{"compound": "V_O–N complex (2 N in place of 2 O next to the vacancy) near the a-SiO₂/a-InGaZnO₄ interface in model 2", "system": "0.5 Å into the amorphous InGaZnO4 from interface 2", "method": "r2SCAN meta-GGA", "remark": "one site in one model; a metastable level in HSE06; the glass itself may hold the carrier; involves a charge at which two N have bonded as N2 or its anion; the defect moves or rebonds away from this site; a nearby site is lower; a lower state of another sort isn't counted; includes a wider rearrangement of the stack; an unsure charge correction; the same calculation in HSE06 missed its lab check", "(+5/+4) charge transition level above the a-InGaZnO₄ VBM [eV]": 1.10}
{"compound": "Mg_Al point defect close to the interface of amorphous Al₂O₃ on amorphous InGaZnO₄", "system": "0.5 Å into the amorphous Al2O3 from interface 2, at a site bonded to 4 O", "method": "TASK", "remark": "one site in one model; a metastable level in HSE06; the glass itself may hold the carrier; not converged with the cell's size; the same calculation in HSE06 missed its lab check", "(0/-1) charge transition level above the a-InGaZnO₄ VBM [eV]": 0.42}